Calculated properties

crystal & case & functional & remark & result \\
\hline
α-quartz SiO2(10-10) with 7.6 vicinal silanols per nm² & etch step (*O)3SiF + HF(g) + NH3(g) → (*O)2SiF2 + *OH + NH3(g) (HF breaking the Si-O back bond, with NH3 as the proton's relay), computational cell spanning 1.31 nm² in the surface plane & HSE06-D3(BJ)//r2SCAN+rVV10 with a ωB97M-V cluster correction & not checked against measurements; a proton is already shared or passed in the adsorbed state; the reference surface relaxed to a lower form & co-adsorption energy of both molecules before reaction (negative if bound) -1.91 eV \\
H-Si(100) surface (2×1, 1 H on each dimer atom) & etch step (*Si)2(*SiH)SiF + HF(g) + H2O(g) → (*Si)2SiF2 + *SiH2 + H2O(g) (HF breaking the Si-Si dimer bond, with H2O as the proton's relay; doped with P; P in place of a subsurface Si, two bonds from the site), computational cell spanning 1.18 nm² in the surface plane & HSE06-D3(BJ)//r2SCAN+rVV10 & not checked against measurements; a state is metallic, and so sensitive to the k-mesh; its electronic state is in doubt & co-adsorption energy of both molecules before reaction (negative if bound) -0.83 eV \\
β-Si3N4(0001) with surface group densities of 6.0 nm⁻² for OH and 6.0 nm⁻² for NH & etch step (*N)SiF3 + HF(g) + HF(g) → *NH + HF(g) + SiF4(g) (HF breaking the last Si-N back bond, with a second HF as the proton's relay; once the site has reacted with 2 HF), computational cell spanning 1.50 nm² in the surface plane & HSE06-D3(BJ)//r2SCAN+rVV10 with a ωB97M-V cluster correction & not checked against measurements; the adsorbed state has already changed a bond; the surface is metastable, as it has a lower form & co-adsorption energy of both molecules before reaction (negative if bound) -1.05 eV \\
Ge(100)-(2×1) fully covered by OH–Ge–Ge–H dimers, all oriented the same way within the row & etch step (*Ge)2(*GeH)Ge(OH) + HF(g) + HF(g) → (*Ge)2GeF(OH) + *GeH2 + HF(g) (HF breaking the Ge-Ge dimer bond, with a second HF as the proton's relay), at the Ge that loses its 2.51 Å bond, starting from O at 1.80 Å and Ge at 2.44, 2.45, 2.51 Å, 1.28 nm² surface cell & RPBE//r2SCAN+rVV10 & not checked against measurements & co-adsorption energy of both molecules before reaction (negative if bound) -0.94 eV; reaction energy (from the separated reactants to the separated products) -0.04 eV; reaction energy (from the separated reactants to the adsorbed products, before desorption) -0.10 eV; desorption energy of the gaseous product 0.06 eV \\